asymmetric CSL grain boundary in bcc W (Σ = 27, 35.4°, (1 -4 1)/(-11 -4 5)) with an C interstitial (site no. 2 of 77 in order of increasing energy from a machine-learning potential, 0.78 solutes per nm²) was studied in r²SCAN (remark: not checked against measurements), where its segregation energy from its most stable site in bulk W (negative if bound) equals -2.45 eV.